Calculated properties

Calculations on the reaction [C5H7O2]* + MoCl5 → Cl* + [C5H7O2]MoCl4* at a full inhibitor layer of acetylacetone (enol) (bound by Hacac + OH* → C5H7O2* + H2O; 3.3 per nm²) on non-crystalline HfO$_{2}$ with 6.7 surface OH groups per square nanometer (1.19 nm² supercell, gas pressure 10 Pa) with transition-state theory on optB88-vdW//r2SCAN+rVV10 (remark: not checked against measurements; an electron may have moved between the precursor and the surface; one patch of a glass that a learned potential made; the adsorbed precursor is ionized, so this holds only at about one per cell; with estimated vibrations) yield a decadic logarithm of the rate coefficient in s⁻¹ for reaction out of the adsorbed state at 400 °C of -0.3.